- Ba2IrO4 in I4/mmm, neutral Ir vacancy, 35-atom cell: r2SCAN electronic density of states near the Fermi level (within about 0.4 eV) 0.571 states/eV per atom
- CaMg$_2$Cu$_2$ in No. 139, neutral native Cu interstitial, 25-atom simulation cell: optB88-vdW electronic density of states near the Fermi level (within about 0.4 eV) 0.460 states/eV per atom
- Nb$_2$CN in No. 187, neutral N vacancy (site 1 of 2), 48-atom simulation cell: r2SCAN electronic density of states near the Fermi level (within about 0.4 eV) 0.455 states/eV per atom
- Mg$_2$HfPt$_3$ in No. 164, neutral Mg vacancy (next to 3 Hf, 3 Mg and 8 Pt), 36-atom simulation cell: r2SCAN electronic density of states near the Fermi level (within about 0.4 eV) 0.436 states/eV per atom
- CuAl2-type AgIn$_2$, As atom occupying an In lattice site, site fraction 1/16: r2SCAN+rVV10 electronic density of states near the Fermi level (within about 0.4 eV) 0.338 states/eV per atom
- ZrNbFe$_2$P$_2$ in No. 31: HSE06 electronic density of states near the Fermi level (within about 0.4 eV) 0.400 states/eV per atom
- Sc$_3$GaO in No. 194, neutral O vacancy, 30-atom simulation cell: PBEsol electronic density of states near the Fermi level (within about 0.4 eV) 0.876 states/eV per atom
- MoAl$_5$ in No. 182: PBEsol electronic density of states near the Fermi level (within about 0.4 eV) 0.206 states/eV per atom
- Mg$_2$ScCu in No. 99, Zn atom occupying a Mg lattice site (4-fold site), with 25% zinc: rev-vdW-DF2 electronic density of states near the Fermi level (within about 0.4 eV) 0.656 states/eV per atom
- Lu4Ru7Ge6 in Im-3m: optB88-vdW electronic density of states near the Fermi level (within about 0.4 eV) 0.759 states/eV per atom
- ZrNbAlC in No. 187, neutral C vacancy, 32-atom simulation cell: HSE06 electronic density of states near the Fermi level (within about 0.4 eV) 0.370 states/eV per atom
- NbPd$_2$ in No. 71: r2SCAN electronic density of states near the Fermi level (within about 0.4 eV) 0.602 states/eV per atom